Calculations on Ir on Ga's site in wurtzite GaN (P63mc) (charge -1, spin 3/2, about C3v symmetry, nucleus: Ga with 4 N at 1.93 to 1.95 Å, 6.38 Å from the atom with the most spin, mean of 6 alike) with r2SCAN on HSE06 geometries (remark: the sign means little, as η is near 1) yield a quadrupole coupling eQVzz/h of ⁶⁹Ga of -3.91 MHz.
Calculations on the complex formed by the hydrogen interstitial and substitutional lithium on the gallium site in beta-gallium oxide (charge 0, spin 1/2, on the Ga site with 4 O at a mean 1.84 Å, about C1 symmetry, nucleus: Ga with 4 O at 1.83 to 1.86 Å, 3.28 Å from the atom with the most spin) with r2SCAN on HSE06 geometries (remark: the sign means little, as η is near 1) yield a quadrupole coupling eQVzz/h of ⁶⁹Ga of 15.6 MHz.
Calculations on the complex formed by substitutional nitrogen on the oxygen site and substitutional nitrogen on the oxygen site in InGaZnO4 (IGZO) (No. 10) (Ga and Zn ordered in rows, charge +2, spin 1, on the O site with 2 Ga and 2 Zn at a mean 1.99 Å and the O site with 3 In and 1 Zn at a mean 2.12 Å, about C1 symmetry, nucleus: Ga with 4 O at 1.87 to 2.13 Å and 1 N at 2.00 Å, 2.81 Å from the atom with the most spin) with DD-PBE0 on HSE06 geometries (remark: the ground state is unsure) yield a quadrupole coupling eQVzz/h of ⁶⁹Ga of -16.4 MHz and a net spin on the atom (in its Voronoi cell) of 0.058 electrons.